Computed values

compound & space group & system & method & result \\
\hline
InAlN$_{2}$ & No. 129 & - & PET-MAD-S 1.6 (machine-learned potential) & atomic volume 11 Å3/atom \\
SnRbCsF$_{6}$ & No. 164 & P$\bar{3}$m1-type order, 0% pairs of dissimilar atoms & HSE06@PBE & theoretical E$_{g}$ 7.8 eV \\